DFT results

Task: estimate the PET-OMAD-S (machine-learned potential) result for NbMoN (space group No. 129).
Answer: average volume per atom 12.2 Å³ per atom

Q: What does TASK give for Zn substituting for Pt in NbPtSi (space group Pnma) (1 in 8)?
A: The density of states within about 0.4 eV of the Fermi energy is 0.428 states/eV per atom.

Task: estimate the PBEsol result for Ag₈In₂Sn (space group No. 12).
Answer: average volume per atom 18.1 Å³ per atom

Task: estimate the r²SCAN result for the (100) surface of Ba2TeH2 (space group I4/mmm) (13.0 Å film).
Answer: IP 2.43 eV